Simulation summary

CsYBiH (P3m1) (on the lattice of CsInBiH) was studied in DFT-r2SCAN, where its computed minimum direct band gap equals 2.046 eV.
Within DFT-HSE06, NbHf2C3 (P-3m1, no. 164) is found to have a C33 of 549.5 GPa, a C44 of 228.4 GPa, a Poisson's ratio νH in the Hill approximation of 0.186, a longitudinal acoustic velocity (polycrystalline average) of 7.102 km/s, a transverse wave speed cT in a polycrystalline solid of 4.412 km/s and a Debye temperature (elastic) of 633.2 K.
Within DFT-PBEsol, Al5GaN3As3 (P3m1, no. 156) is found to have a DOS near EF (about ±0.4 eV) of 0.116 states/eV per atom, a G_VRH of 43.78 GPa, a Young's modulus (Voigt–Reuss–Hill average) of 115.1 GPa, a C11 of 154.4 GPa, a C12 of 77.53 GPa and a C13 of 66.53 GPa.
Within DFT-PBEsol, Ag4Au3 (Immm, no. 71) (uniaxial strain ε = +3.6% along [010]) (remark: without LO-TO splitting) is found to have an ω_max(Γ) of 160 cm-1.
Nb5TiC3 (P31m, no. 157) was studied in r2SCAN+SOC (remark: doubtful: the cell and its end members may not have kept one structure), where its excess enthalpy over a mechanical mixture of P-3m1 Nb2C and P-3m1 Ti2C equals -3.785 meV/atom.
RuMoVTa (P4mm, no. 99) was studied in DFT-r2SCAN, where its computed Eg equals 0.0 eV.
NbAlO4 (F-43m, no. 216) was studied in DD-RSH-CAM, where its computed Eg equals 9.5 eV.
Ge3Si (Pmma, no. 51) (under biaxial strain of -1.5% in the (010) plane) was studied in r2SCAN0, where its computed Eg equals 1.5 eV.
Within PET-OMAD-S (machine-learned potential), PdMg2Si2 (P4/mbm, no. 127) is found to have an E_form of -0.4 eV atom⁻¹.
Within WC, Zn2AuNiSr (Cmcm, no. 63) (remark: doubtful) is found to have a DOS near EF (about ±0.2 eV) of 0.539 states/eV per atom.
Within DFT-r2SCAN, Cu2CaGe2 (I4/mmm, no. 139) is found to have a ρab (phonon-limited, 300 K) of 12.15 μΩ·cm, a c-axis resistivity due to electron-phonon scattering at 300 K of 7.260 μΩ·cm, an electron-phonon coupling strength λ of 0.309 and an electron MFP at 300 K of 12.82 nm.
Within r2SCAN+D3(BJ)-ATM+SOC, ZnCuPdLa (R3m, no. 160) (under biaxial strain of -3.6% in the (11-20) plane) is found to have a DOS near EF (about ±0.2 eV) of 0.522 states/eV per atom, an avg. Fermi velocity vF of 5.228 10⁵ m/s and a mean in-plane stress σ∥ (positive = tensile) of -5.268 GPa.
Within DFT-HSE06, MnB2 (P63/mmc, no. 194) (constrained to the WB2 lattice) is found to have a frequency of the lowest Γ-point optical mode (negative values denote imaginary frequencies) of 108.1 cm-1.
Within DFT-PBEsol, GaAlSrS4 (I222, no. 23) is found to have a static k value of 10.
Ga3InSc2N6 (P-3m1, no. 164) was studied in PET-OMAD-S+D3(BJ) (machine-learned potential), where its incompressibility equals 216 GPa.
Within HSEsol, PtIr2Cu (P4/mmm) is found to have a C44 of 179.2 GPa, a Poisson's ratio νH in the Hill approximation of 0.316, a longitudinal acoustic velocity (polycrystalline average) of 4.850 km/s, a transverse wave speed cT in a polycrystalline solid of 2.518 km/s and a Debye temperature (elastic) of 352.7 K.